Compound & Space group & System & Method & Result \\
\hline
Mn3Co5Ni2 & P3m1 & - & PET-OMat-S (machine-learned potential) & wavenumber of the lowest-lying optical phonon at the Brillouin zone centre (negative if imaginary) 49.95 1/cm \\
Au7LuCa2P3 & I-4m2 & - & DFT (PBEsol) & wavenumber of the lowest-lying optical phonon at the Brillouin zone centre (negative if imaginary) -31.03 1/cm \\
SnPbTi2O6 & Amm2 & - & MACE-MPA-0 (machine-learned potential) & wavenumber of the lowest-lying optical phonon at the Brillouin zone centre (negative if imaginary) 11.71 1/cm \\
Al4In2As5P & P3m1 & - & SOGGA & wavenumber of the lowest-lying optical phonon at the Brillouin zone centre (negative if imaginary) 31.28 1/cm \\
Al2Ga2As3Sb & P3m1 & - & HISS & wavenumber of the lowest-lying optical phonon at the Brillouin zone centre (negative if imaginary) 48.49 1/cm \\
AlYO2S & P4mm & - & DFT (PBEsol) & wavenumber of the lowest-lying optical phonon at the Brillouin zone centre (negative if imaginary) 205.1 1/cm; average ε_∞ 4.668; E_onset (α = 10 μm⁻¹) 4.425 eV; R(589 nm) 15.98 %; n(589 nm) 2.332; 589 nm extinction coefficient 0.000 \\
Ge5MoRh4 & P4/mmm & - & PET-OMat-S (machine-learned potential) & wavenumber of the lowest-lying optical phonon at the Brillouin zone centre (negative if imaginary) 24.27 1/cm \\
beta-InSe & P63/mmc & at 2 GPa & rev-vdW-DF2 & wavenumber of the lowest-lying optical phonon at the Brillouin zone centre (negative if imaginary) 22.13 1/cm \\
Pt3Co2IrMo2 & Pmm2 & - & DFT (PBEsol) & wavenumber of the lowest-lying optical phonon at the Brillouin zone centre (negative if imaginary) 64.76 1/cm \\
SrPbBi2 & P4/mmm & - & DFT (PBEsol) & wavenumber of the lowest-lying optical phonon at the Brillouin zone centre (negative if imaginary) 42.05 1/cm \\
Nb4Li3NaO12 & Im-3m & - & SevenNet-0 (machine-learned potential) & wavenumber of the lowest-lying optical phonon at the Brillouin zone centre (negative if imaginary) -257.4 1/cm \\
InRbAs & C2/m & - & DFT (PBEsol) & wavenumber of the lowest-lying optical phonon at the Brillouin zone centre (negative if imaginary) 58.43 1/cm \\